DFT results

At the PET-OMAD-S (machine-learned potential) level, CsSnI2Cl (P4/mmm) shows an E_form of -1.2 eV per atom.
At the PBE level, a neutral As interstitial in NaMgAs (P4/nmm) (under -2.4% of biaxial strain in the (001) plane, 24-atom cell, from the pure elements) shows a ΔE_f of 2.0 eV.
According to LDA, the (111) surface of vacancy-ordered double perovskite rubidium hexachlorotitanate (Fm-3m) (5.9 Å film) (remark: doubtful: it includes the strain energy of another functional's geometry) has a γ_surf of 0.1 J/m^2.
According to PBEsol, a substitutional bismuth impurity at the tin site (BiSn) in SnSi2Ge3 (I-4m2) (1 in 5) has a lattice parameter along the a axis of 4.060 Å, a lattice constant c of 17.36 Å, an average distance from the dopant site to its 4 nearest neighbors of 2.711 Å and a relative change in mean atomic volume of 1.198 %.